Simulation summary

crystal  space group  theory  lowest optical phonon at the zone centre (negative if imaginary) [cm⁻¹]
orthorhombic V2Fe3Pt3  No. 47  MACE-MPA-0 (machine-learned potential)  78.08
cubic V6WSi  No. 200  DFT-HSE06  117.7